Simulation summary

| Compound | Symmetry | Theory | Calculated electronic band gap [eV] |
|---|---|---|---|
| YPtAs | P6_3/mmc | r2SCANh | 0.00 |
| GeCl2 | Fdd2 | rev-vdW-DF2 | 2.93 |
| BaCoN | P6_3/mmc | HSE06 | 2.04 |
| RbFe2P2 | I4/mmm | HSE06 | 0.00 |
| BPO3F2 | Cc | PBE | 6.45 |
| MnOs2B2 | P4/mbm | r²SCAN | 0.00 |
| Rb2Lu3AuO6 | R-3m | HSE06 | 3.60 |
| LiMn2AgAs2 | P4_222 | r²SCAN | 0.88 |